DFT results

PBEsol on HSE06 geometries run on α-Al₂O₃ (R3̄c), iron substituting for aluminum, charge +1, spin 1, about C1 symmetry, nucleus: Fe with 6 O at 1.84 to 1.92 Å, part of the defect and with the most spin (remark: transition-metal guests' couplings missed their lab check; the orbital term is left out, and may be large) finished: isotropic ⁵⁷Fe hyperfine coupling constant A_iso = -14.4 MHz, anisotropic ⁵⁷Fe hyperfine coupling constant b (A∥ = a + 2b) = 11.2 MHz
PBEsol on HSE06 geometries run on wurtzite GaN (P63mc), interstitial Fe, charge +1, spin 3/2, about C3v symmetry, nucleus: Fe with 3 N at 2.11 Å and 6 Ga at 2.29 to 2.53 Å, part of the defect and with the most spin (remark: transition-metal guests' couplings missed their lab check; the orbital term is left out, and may be large) finished: isotropic ⁵⁷Fe hyperfine coupling constant A_iso = -13.5 MHz, anisotropic ⁵⁷Fe hyperfine coupling constant b (A∥ = a + 2b) = 1.85 MHz